We ran DFT (r2SCAN) on Fe2IrAl3 (space group No. 123) (remark: doubtful: the run may have ended in a false, metastable or unconverged electronic or spin state) and found that its minimum optical phonon frequency ω_min at the Γ point (imaginary modes negative) is -421.7 1/cm. When BaSrZn2SiSn (space group No. 156) is calculated with DFT-PBEsol, the minimum optical phonon frequency ω_min at the Γ point (imaginary modes negative) is 59.24 1/cm. When FeRhCoGa (space group No. 216) is calculated with DFT-PBEsol, the minimum optical phonon frequency ω_min at the Γ point (imaginary modes negative) is 209.0 1/cm. When CaRh2GeP (space group No. 107) is calculated with DFT-PBEsol, the minimum optical phonon frequency ω_min at the Γ point (imaginary modes negative) is 141.4 1/cm. We ran DFT-PBEsol on YMnFeSi2 (space group No. 119) and found that its minimum optical phonon frequency ω_min at the Γ point (imaginary modes negative) is 169.7 1/cm. When Hf2TaNbGe2 (space group No. 71) is calculated with DFT-PBEsol, the minimum optical phonon frequency ω_min at the Γ point (imaginary modes negative) is 90.13 1/cm. We ran WC on Ba3SrCa2 (space group P4/mmm) and found that its minimum optical phonon frequency ω_min at the Γ point (imaginary modes negative) is 46.64 1/cm. We ran DFT (r2SCAN) on Fe2MnGeN (space group I4/mcm) (remark: not the ground state; doubtful) and found that its minimum optical phonon frequency ω_min at the Γ point (imaginary modes negative) is 94.70 1/cm. When NbRu3Ni2Al4 (space group No. 38) is calculated with SevenNet-0 (machine-learned potential), the minimum optical phonon frequency ω_min at the Γ point (imaginary modes negative) is 65.55 1/cm. We ran PET-MAD-S 1.6 (machine-learned potential) on RaBe2P2 (space group No. 139) and found that its minimum optical phonon frequency ω_min at the Γ point (imaginary modes negative) is 88.49 1/cm. When CoPt4Zn (space group No. 123) is calculated with PET-OMat-S (machine-learned potential), the minimum optical phonon frequency ω_min at the Γ point (imaginary modes negative) is 56.20 1/cm. We ran PET-OMat-S+D3(BJ) (machine-learned potential) on CdSiSb2 (space group I-42d) and found that its minimum optical phonon frequency ω_min at the Γ point (imaginary modes negative) is 14.93 1/cm. When Fe3Co2Pt (space group No. 164) is calculated with EAM (force field), the minimum optical phonon frequency ω_min at the Γ point (imaginary modes negative) is 120.9 1/cm. We ran PET-MAD-S 1.6 (machine-learned potential) on B4P2AsSb (space group No. 8) and found that its minimum optical phonon frequency ω_min at the Γ point (imaginary modes negative) is 123.7 1/cm. We ran PET-OMAD-S (machine-learned potential) on Y4CTe2 (space group C2/m) and found that its minimum optical phonon frequency ω_min at the Γ point (imaginary modes negative) is 75.49 1/cm. When YZr5In6 (space group No. 71) is calculated with SevenNet-l3i5 (machine-learned potential), the minimum optical phonon frequency ω_min at the Γ point (imaginary modes negative) is 48.73 1/cm. When Sc2RhPd (space group No. 123) is calculated with MACE-MPA-0 (machine-learned potential), the minimum optical phonon frequency ω_min at the Γ point (imaginary modes negative) is 96.15 1/cm. When Ru4IrNiAl4 (space group P4mm) is calculated with SevenNet-0 (machine-learned potential), the minimum optical phonon frequency ω_min at the Γ point (imaginary modes negative) is 55.79 1/cm. When Cs4RhO4 (space group No. 12) is calculated with DFT-PBEsol, the minimum optical phonon frequency ω_min at the Γ point (imaginary modes negative) is 55.70 1/cm. We ran DFT-PBEsol on Ba2Y2Bi2S (space group I4/mmm) and found that its minimum optical phonon frequency ω_min at the Γ point (imaginary modes negative) is 46.46 1/cm. We ran PET-MAD-S 1.6 (machine-learned potential) on Y2SnTe4 (space group No. 12) and found that its minimum optical phonon frequency ω_min at the Γ point (imaginary modes negative) is 43.75 1/cm. When Pb3CdSnTe5 (space group No. 8) is calculated with PET-OMat-S (machine-learned potential), the minimum optical phonon frequency ω_min at the Γ point (imaginary modes negative) is 14.30 1/cm. We ran SevenNet-0 (machine-learned potential) on Sr3Bi2O (space group Cmcm) and found that its minimum optical phonon frequency ω_min at the Γ point (imaginary modes negative) is 12.50 1/cm. We ran DFT-PBEsol on GdCuIn (space group No. 189) and found that its minimum optical phonon frequency ω_min at the Γ point (imaginary modes negative) is 79.48 1/cm.